Compound	Case	Method	Result
gas-phase reaction between Si(CH$_3$)$_4$ and NH$_2$ yielding Si(CH$_2$)(CH$_3$)$_3$ and NH$_3$ by abstraction	-	ωB97X-D3(BJ)	N-H distance (new bond in the second product) 1.01 Å; N-H Mayer bond order (new bond in the second product) 1.00; Hirshfeld charge on the N in the second product -0.33 e
reactant complex (RC) of the oxidative addition CoH(PF$_3$)$_3$(g) + NH$_3$(g) → CoH$_2$(NH$_2$)(PF$_3$)$_3$(g)	singlet	ωB97X-D3(BJ)	N-H distance (bond that the reaction breaks) 1.01 Å; N-H Mayer bond order (bond that the reaction breaks) 0.96; Co-N distance (bond that the reaction forms) 2.03 Å; Co-N Mayer bond order (bond that the reaction forms) 0.51; Co-H distance (bond that the reaction forms) 2.58 Å; Co-H Mayer bond order (bond that the reaction forms) 0.00